Calculated properties

formula  symmetry  method  resistivity–mean free path product along the worst axis [×10⁻¹⁶ Ω m²]
Sc2MgS  R3m  DFT (r2SCAN)  29.0